Simulation summary

Ba5Pt2O9(O2) (C2/c) was studied in r²SCAN, where its volume equals 16 Å³ per atom.
SrMgGaAl2 (Imm2) was studied in r²SCAN, where its volume equals 23 Å³ per atom.